We ran r2SCAN on Y2RuAg in P4/mmm and found that its intensity reflection coefficient at 450 nm is 44 %, its intensity reflection coefficient at 550 nm is 49 %, its intensity reflection coefficient at 633 nm is 52 % and its intensity reflection coefficient at 650 nm is 53 %.

We ran r2SCAN on BaSr4Zn5 in P4/mmm and found that its intensity reflection coefficient at 450 nm is 63 %, its intensity reflection coefficient at 550 nm is 61 %, its intensity reflection coefficient at 633 nm is 61 % and its intensity reflection coefficient at 650 nm is 60 %.

We ran r2SCAN on Sr2Pt6GaGe in C2/m and found that its intensity reflection coefficient at 450 nm is 52 %, its intensity reflection coefficient at 550 nm is 49 %, its intensity reflection coefficient at 633 nm is 51 % and its intensity reflection coefficient at 650 nm is 51 %.

When orthorhombic La3PdAg3 in No. 44 is calculated with r2SCAN, the intensity reflection coefficient at 450 nm is 44 %, the intensity reflection coefficient at 550 nm is 48 %, the intensity reflection coefficient at 633 nm is 53 % and the intensity reflection coefficient at 650 nm is 55 %.